First-principles data

## gaseous Rh(NH2)2, name: diamidorhodium
PBE0-D3(BJ)//ωB97X-D3(BJ) results
remark: not checked against measurements
vertical ionization energy: 7.81 eV
vertical electron affinity: 0.98 eV

## amorphous SiO₂ with a surface OH density of 4.1 nm⁻², band of the Si-O stretch of OH bonded to Si (mixed with the motion of the slab's own bonds; bend of OH bonded to Si; one mode per cell) at the reacting site after the step O-H* + SiHCl3 → O-SiHCl2* + HCl, supercell cross-section 1.5 nm²
r2SCAN+rVV10 results
remark: not checked against measurements; one small patch, and a learned potential made the glass; the product may have lower forms; less sure, as it couples to atoms that were held
infrared intensity (per cell, field normal to the surface): 2.4 km/mol

## perovskite SrHfO3, (110) film at -2% biaxial strain, space group Pnma, pseudocubic axes a ≤ b
DFT-PBEsol results
remark: not checked against measurements
lattice constant a: 4.067 Å
lattice constant b: 4.067 Å
lattice constant c: 3.990 Å
volume per formula unit: 65.96 Å³
mean bond angle at the anions that join octahedra: 155.2 degrees
largest deviation of a cell angle from 90°: 2.2 degrees

## InGaZnO₄ (amorphous), Zn atom (neighbours O at 1.89, 2.06, 2.07, 2.07 and 2.31 Å; nearest metal In at 2.98 Å; 3.09 Å from the defect) at interstitial H (charge +1; as a hydroxyl; nearest metals Zn at 2.3 Å, In at 2.5 Å, Zn at 2.6 Å, Ga at 2.6 Å and Zn at 2.8 Å)
HSE06 on r2SCAN geometries results
remark: such values missed their lab check; a learned potential made the glass
quadrupole coupling C_Q of ⁶⁷Zn: -17.6 MHz
field-gradient asymmetry η: 0.29

## a-HfO₂ (6.7 OH/nm²), bis(ethylcyclopentadienyl)ruthenium adsorbed on a full inhibitor layer of 3-hexyne (bound by hexyne + H* → C6H11*; 2.5 per nm²), less one molecule per cell,, simulation cell cross-section 1.19 nm²
r2SCAN+rVV10 results
remark: crowded by its periodic images; one patch of a glass that a learned potential made
shortest distance from the molecule's H to the surface's H: 1.91 Å
height of the precursor's Ru above the undisturbed layer's top heavy atom: -0.9 Å
net Bader charge of the adsorbed molecule: 0.03 e

## aqueous reaction with reactants H₂O₂ and GeH₂(OH)(GeH₃) and products H₂O and GeH₂(OH)(OGeH₃), undissociated solutes at 1 mol L⁻¹ in pure water, no explicit solvent molecules
ωB97M-V/C-PCM//B3LYP-D4 results
remark: checked against only a few measurements
Gibbs energy of reaction at 25 °C: -367.5 kJ/mol

## amorphous In-Ga oxide (In:Ga = 2:1), In atom (neighbours O at 2.14, 2.14, 2.18, 2.23, 2.30 and 2.55 Å; nearest metal Ga at 3.12 Å), defect-free, quenched sample 1
LAK ΔSCF on r2SCAN geometries results
remark: not checked against measurements; a learned potential made the glass
core-level In 3d binding-energy shift (relative to its element's mean in the defect-free film): -0.06 eV

## N₂H₄(ads) → 2 NH₂(ads) on Mo(110) with 10.7 preadsorbed O atoms per nm², cell cross-section 1.12 nm^2
optB88-vdW//rev-vdW-DF2 results
remark: the same calculation in rev-vdW-DF2 missed its lab check on clean surfaces' barriers; the layer has a lower arrangement that the search missed
activation barrier from the adsorbed reactant: 0.85 eV
reverse activation barrier from the separately adsorbed products: 3.14 eV
energy of the transition state less that on the clean surface, both relative to the gas: 0.36 eV

## a-Si₃N₄ surface bearing 4.3 NH₂ groups and 4.3 NH groups per nm², reaction N-H* + Mo(cht)(CO)3 → N-Mo(CO)3(cht·H)* (Mo(cht)(CO)3 = tricarbonyl(cycloheptatriene)molybdenum), A = 1.16 nm², P = 10 Pa
transition-state theory on optB88-vdW//r2SCAN+rVV10 results
remark: r2SCAN+rVV10 missed its lab check on sticking probabilities; a higher saddle may lie on the way; a lower path may exist; its edge-sharing tetrahedra may be unusually reactive; one patch of a glass that a learned potential made; the product can fall back, so it assumes a further step that takes 1 s; the slab has a lower form; with estimated vibrations
log10 of the net rate per site in s⁻¹, ignoring competing reactions (150 °C): -16.6
log10 of the net rate per site in s⁻¹, ignoring competing reactions (250 °C): -16.3
log10 of the net rate per site in s⁻¹, ignoring competing reactions (350 °C): -16.0
log10 of the net rate per site in s⁻¹, ignoring competing reactions (450 °C): -15.8

## adsorbate layer of NH₂ on Mo₅Si₃(110) with Si termination, cell cross-section 1.01 nm^2
rev-vdW-DF2 results
remark: not checked against measurements; the surface itself rearranges
mean formation energy per adsorbate (9.9 per nm², against NH3(g) and H2(g)): -0.46 eV
mean formation energy per adsorbate (11.9 per nm², against NH3(g) and H2(g)): -0.35 eV
mean formation energy per adsorbate (13.9 per nm², against NH3(g) and H2(g)): -0.18 eV
mean formation energy per adsorbate (15.9 per nm², against NH3(g) and H2(g)): 0.09 eV

## bare TiN(100), O atom (bonded to C, and to Ti of the surface; O-C 1.18 Å, O-surface Ti 2.25 Å; one of 2 alike) of intact adsorbed tricarbonyl(1,3-cyclohexadiene)ruthenium, coverage 0.86 per nm²
r2SCAN ΔSCF on r2SCAN+rVV10 geometries results
remark: not checked against measurements
core-level O 1s binding-energy shift (relative to O bonded to C in gaseous Ru(chd)(CO)3, after adding the adsorbate-free surface's work function): -3.10 eV
initial-state part of the O 1s shift (relative to O bonded to C in gaseous Ru(chd)(CO)3, after adding the adsorbate-free surface's work function): -0.76 eV
final-state (screening) part of the O 1s shift (relative to O bonded to C in gaseous Ru(chd)(CO)3, after adding the adsorbate-free surface's work function): -2.34 eV

## α-Al₂O₃ (0001), clean surface, reaction Al* + Ga(CH3)3(g) → [1 Ga in Al's place]* + Al(CH3)3(g) at a top Al atom (originally bonded to 3 O), 1.37 nm^2 surface supercell
RPBE//r2SCAN+rVV10 results
remark: not checked against measurements
reaction energy of the conversion: 2.26 eV

## single Au atom on freestanding 1H-WS₂ monolayer with one S vacancy in the top S layer
r2SCAN+rVV10 results
remark: this method missed its lab check
binding energy (at its deepest site, against the free atom, positive if bound): 2.97 eV
energy relative to the free atom (at the transition state for passing through): 3.67 eV
energy relative to bulk Au (at its deepest site): 0.84 eV
energy relative to bulk Au (at the transition state for passing through): 7.49 eV
energy relative to an adatom on the pristine sheet (at its deepest site): -2.01 eV
energy relative to an adatom on the pristine sheet (at the transition state for passing through): 4.64 eV

## SiO₂ on strained Si₀.₇₅Ge₀.₂₅(110), lattice-matched in-plane to Si, Si dangling bond (backed by three Si, a centre of the Pb family) near the interface, 0.9 Å into the Si0.75Ge0.25 from interface 1, total charge 0, reaction: Si• + H2 → Si-H + H
RPBE results
remark: one path at one site in one model; the released atom ends up bonded, not free; the same calculation in HSE06 missed its lab check
energy of the transition state relative to the neutral dangling bond alone and H2 in the gas: 1.24 eV
reaction energy from separated reactants to separated products: 1.31 eV

## single Ag atom adsorbed on the Cl-passivated Si(100)-2×1 surface with one Cl per dimer atom
r2SCAN+rVV10 results
remark: this method missed its lab check on metal adatoms; may depend on the cell and k-mesh
adsorption energy from the free atom (negative if bound): -1.530 eV

## gas-phase reaction Li(acnac) → Li + acnac, acnac: 4-methylamino-3-penten-2-onato
a collision-limit estimate on PBE0-D3(BJ) results
remark: not checked against measurements
log10 of an upper bound on the high-pressure rate constant in s⁻¹ (200 °C): -28.8
log10 of an upper bound on the high-pressure rate constant in s⁻¹ (300 °C): -20.8
log10 of an upper bound on the high-pressure rate constant in s⁻¹ (400 °C): -15.2

## two-atom system of uncharged Na and Rb in free space, lowest electronic state found, classical scattering, repulsive part of the potential, vs. center-of-mass energy
scalar-relativistic MP2 results
remark: not checked against measurements
momentum-transfer cross section (at 100 eV): 3.44 Å²
momentum-transfer cross section (at 300 eV): 1.88 Å²
momentum-transfer cross section (at 1000 eV): 0.925 Å²
momentum-transfer cross section (at 3000 eV): 0.416 Å²

## reaction Ir(CH2CHCH2)(CO)3(g) + 1/2 H2(g) → Ir(s) + CH3CHCH2(g) + 3 CO(g)
rev-vdW-DF2 results
remark: this method missed its lab check, putting depositions too far uphill
electronic reaction energy: 1.38 eV
reaction free energy with each gas at 1 bar (200 °C): -0.47 eV
reaction free energy with each gas at 1 bar (300 °C): -0.84 eV
reaction free energy with each gas at 1 bar (400 °C): -1.20 eV

## single Sb atom on free-standing monolayer 1H-MoTe₂ with one Te of the top layer substituted by O, adsorbed state for incidence from below
r2SCAN+rVV10 results
remark: this method missed its lab check
height above the sheet's mid-plane: -4.52 Å

## bare Au(111), etch step HBr(g) → Br (on 3 Au) + H (on 1 Au) (HBr breaking its H-Br bond), 1.16 nm² cell
r2SCAN+rVV10 results
Bader charge of the reacting Br atom at the transition state: -0.29 e
Bader charge of the reacting H atom at the transition state: 0.15 e

## gaseous TiF(NMe2)3
PBE0-D3(BJ) results
dipole moment: 2.25 D
HOMO energy: -6.18 eV
calculated HOMO-LUMO gap: 5.61 eV
zero-point energy: 648.9 kJ/mol
standard entropy at 298 K: 537 J/(mol K)
harmonic wavenumber of the strongest infrared band: 2976 cm-1

## hydrogen interstitial defect in amorphous In-Ga-Zn oxide of metal composition In:Ga:Zn = 2:1:2, site-averaged value
HSE06 (relaxed in HSE06) results
remark: a learned potential made the glass; not checked against measurements; the RPA puts such levels lower in energy; some of its traps are shallow in r2SCAN, and may ionise in a larger cell
transition level below conduction band (+1/-1): -0.76 eV
transition level below conduction band (+1/-1, after any downhill hop at each charge): -0.76 eV

## HF(ads) on clean Rh(111), molecularly adsorbed at 1.01 per nm²
r2SCAN+rVV10 results
remark: this method missed its lab check
adsorption energy (negative if bound): -0.28 eV

## the aqueous cleavage of the Si-N bond of Si(OH)3-NH2 (a cluster model of silicon nitride) by HF with H3PO4, 3 further explicit waters, etchant at 1 mol/L, its parts already together, associative path
B3LYP-D4/C-PCM results
remark: this method missed its lab check; ωB97M-V's Si-N barriers are far below those from measured etch rates
Gibbs energy rise at 25 °C (between the two points that set ωB97M-V's barrier): 18.7 kJ/mol